Computed values

[r2SCAN+rVV10 shifted to the HSE06 gap] C10H9NO5S (P-1, no. 2): refractive index at 589 nm (at 31° from b) = 1.58, refractive index at 589 nm (at 54° from a) = 1.82, refractive index at 589 nm (at 34° from c) = 1.85
[r2SCAN+rVV10 shifted to the HSE06 gap] C12H14AgF6N6P (C2/c, no. 15): refractive index at 589 nm (at 33° from a) = 1.62, refractive index at 589 nm (along b) = 1.84, refractive index at 589 nm (at 50° from c) = 1.96
[r2SCAN+rVV10 shifted to the HSE06 gap] Sr2SnS4 (P21/m): refractive index at 589 nm (along b) = 2.28, refractive index at 589 nm (at 3° from a) = 2.31, refractive index at 589 nm (nearly perpendicular to the ab plane) = 2.33
[r2SCAN+rVV10 shifted to the HSE06 gap] BiAu2K4As (Amm2, no. 38): refractive index at 589 nm (along a) = 3.85, refractive index at 589 nm (along b) = 2.83, refractive index at 589 nm (along c) = 4.17
[r2SCAN shifted to the HSE06 gap] PuRbCsO3 (C2/c, no. 15): refractive index at 589 nm (perpendicular to the bc plane) = 1.75, refractive index at 589 nm (along b) = 1.88, refractive index at 589 nm (along c) = 1.95
[r2SCAN+rVV10 shifted to the HSE06 gap] SiS2 (silicon disulfide) (C2, no. 5): refractive index at 589 nm (along b) = 2.16, refractive index at 589 nm (at 21° from c) = 2.20, refractive index at 589 nm (at 46° from a) = 2.26
[r2SCAN shifted to the HSE06 gap] AgBiS2O8 (R-3, no. 148): refractive index at 589 nm (across c) = 1.86, refractive index at 589 nm (along c) = 1.88
[r2SCAN+rVV10 shifted to the HSE06 gap] Sn8Ba13Si6As22 (I-42m, no. 121): refractive index at 589 nm (across c) = 4.26, refractive index at 589 nm (along c) = 4.08
[r2SCAN shifted to the HSE06 gap] rutile-type zinc fluoride: refractive index at 589 nm (across c) = 1.50, refractive index at 589 nm (along c) = 1.52 [observed: refractive index = 1.495 (at 589 nm, in the basal plane), refractive index = 1.529 (rutile, at 589 nm, along c)]
[r2SCAN+rVV10 shifted to the HSE06 gap] Tl(H2)(SH) (Pmc21): refractive index at 589 nm (along a) = 2.36, refractive index at 589 nm (along b) = 2.11, refractive index at 589 nm (along c) = 2.27
[r2SCAN+rVV10 shifted to the HSE06 gap] C20H36N4O10 (P-1, no. 2): refractive index at 589 nm (at 48° from a) = 1.50, refractive index at 589 nm (at 46° from c) = 1.65, refractive index at 589 nm (at 39° from b) = 1.73
[r2SCAN+rVV10 shifted to the HSE06 gap] C32H30N6O6V2 (P-1): refractive index at 589 nm (at 57° from c) = 1.79, refractive index at 589 nm (at 31° from a) = 1.87, refractive index at 589 nm (at 25° from b) = 2.10